First-principles data

| compound | space group | system | theory | remark | result |
|---|---|---|---|---|---|
| monoclinic Ir3Co5Ru4 | C2 | - | hybrid DFT (HSE06) | - | computed bandgap 0.0 eV |
| orthorhombic ordered ZnSe0.4Te0.6 | Imm2 | - | optB88-vdW | doubtful: it includes the strain energy of another functional's geometry | formation energy from the elements -0.5 eV/atom |
| RbScIn2Cl6 | R3 | Zn substituting for In (site 2 of 2), 1 in 6 | DFT-PBEsol | doubtful: the moment doesn't fit the electron count, so bands are partly filled on this k-mesh | total spin moment per cell 0.778 μB; maximum atom-resolved spin moment 0.244 μB |
| triclinic SnPd3Ni3Sr2 | P1 | - | DFT (r2SCAN) | - | formation energy from the elements -0.3 eV/atom |
| orthorhombic Ni2Pt3Co | Cmmm | (010) surface, 17.0-Å-thick slab | DFT-PBEsol | - | workfunction 5.4 eV |
| wurtzite boron phosphide | - | Cr dopant on a B site, 1-in-36 replacement | DFT (r2SCAN) | - | ΔE_sub 3.8 eV |
| trigonal Zn3PdY3Ge2 | P31m | neutral Zn antisite on the Ge site, supercell of 54 atoms | hybrid DFT (HSE06) | - | near-Fermi-level density of states (DOS, window half-width ≈ 0.4 eV) 0.330 states/eV per atom |
| hexagonal Pt8SrBaB2 | P6/mmm | Ga dopant on a B site, 1-in-6 replacement | DFT (r2SCAN) | - | a 5.614 Å; cell parameter along the c axis 7.648 Å; mean dopant–neighbour distance over the 6 closest atoms 2.431 Å; per-atom volume change ΔV/V_0 2.323 % |
| monoclinic CuAg4 | C2/c | - | MS-PBEl | - | near-Fermi-level density of states (DOS, window half-width ≈ 0.2 eV) 0.260 states/eV per atom |
| rhombohedral Ti2SbS | R3m | neutral O interstitial, supercell of 52 atoms | OFR2 | - | near-Fermi-level density of states (DOS, window half-width ≈ 0.4 eV) 0.699 states/eV per atom |
| tetragonal TiCdNa2O4 | I-4 | (100) surface, 7.6-Å-thick slab | r2SCAN+D3(BJ)-ATM | - | ionisation energy 5.8 eV |
| CdGa2SiAs4 | I-42m | - | PET-OMat-S (machine-learned potential) | - | G_VRH 32.97 GPa; E_VRH 83.22 GPa; second-order elastic constant C11 89.88 GPa; second-order elastic constant C12 42.72 GPa; second-order elastic constant C13 43.53 GPa; second-order elastic constant C33 85.14 GPa |
| LaInAl | P31m | Ag substituting for In, 1 in 9 | DFT (r2SCAN) | - | a 7.663 Å; cell parameter along the c axis 4.592 Å; mean dopant–neighbour distance over the 4 closest atoms 2.872 Å; per-atom volume change ΔV/V_0 -0.837 % |
| L12 Co3V | - | Pt dopant on a Co site, 1-in-24 replacement | DFT (r2SCAN) | - | near-Fermi-level density of states (DOS, window half-width ≈ 0.4 eV) 0.787 states/eV per atom |
| hexagonal Sn4Hf5 | P63/mcm | Ga dopant on a Sn site (8-fold site), 1-in-16 replacement | r2SCAN+rVV10 | - | ΔE_sub -0.8 eV |
| Zr5Ge3N | P63/mcm | P substituting for N, 1 in 4 | r2SCAN+SOC | - | near-Fermi-level density of states (DOS, window half-width ≈ 0.4 eV) 0.427 states/eV per atom |